Calculated properties

Within r²SCAN, the (001) surface of β-Cu2V2O7 in C2/c (ending in Cu over O) is found to have a Cu surface-atom displacement along the outward normal, referenced to the slab center of -0.89 Å.